SG4 predicts that ZrVAg [P4/nmm] (at 2.5 GPa) has a computed band gap of 0.00 eV.

PBEsol predicts that KNa2Sb [Fm-3m] has a computed band gap of 0.77 eV. Experimentally, KNa2Sb (Fm-3m) has a band gap of 1.0 eV.

BEEF-vdW gives TaW2Mo2 [I4/mmm] a computed band gap of 0.00 eV.

DD-RSH-CAM gives InAlSb2 [P-4m2] a computed band gap of 1.08 eV.

DSH gives Sc2Te2Se [Cc] (+3% shear strain between [010] and [001]) a computed band gap of 1.34 eV.

HISS gives Sr2Ir3Ge [R-3m] a computed band gap of 0.00 eV.

HSE06 predicts that Nb2MoRu4Ir [P4/mmm] has a computed band gap of 0.00 eV.

PBEsol predicts that Cs2KInBr3Cl [Pm] has a computed band gap of 2.83 eV.